orthorhombic In<sub>2</sub>AlAs<sub>3</sub> (space group C222<sub>1</sub>, orthorhombic) by WC -> electron band mass 0.03 m_e